Computed values

compound, symmetry, lab value, functional, lowest zone-center optical phonon frequency (negative if imaginary) [1/cm], average κL at room temperature [W m-1 K-1], lattice contribution to the thermal conductivity normal to the c axis at room temperature [W m-1 K-1], c-axis lattice thermal conductivity at room temperature [W m-1 K-1], directionally averaged lattice thermal conductivity at room temperature without isotope scattering [W m-1 K-1]
chalcopyrite AgGaSe2, I-42d, "thermal conductivity 0.011 W/(cm K) (chalcopyrite, single crystal), thermal conductivity 1.1 W/(m K) (single crystal, in the basal plane), thermal conductivity 1 W/(m K) (single crystal, along c)", DFT (PBEsol), 24.77, 1.276, 1.317, 1.196, 1.282